Crystal & Symmetry & Case & Functional & Mean outward shift of the defect site's first shell of neighbours [Å] & Largest shift of a host atom [Å] \\
\hline
AlGa$_{2}$InSb$_{4}$ & I$\bar{4}$2m & neutral Vac$_{\mathrm{Sb}}$, 32-atom simulation cell & DFT (r2SCAN) & -0.250 & 1.131 \\
VZnSc$_{2}$O$_{6}$ & P1 & neutral Va$_{\mathrm{Sc}}$ (site 1 of 2), 30-atom simulation cell & DFT (r2SCAN) & 0.117 & 0.442 \\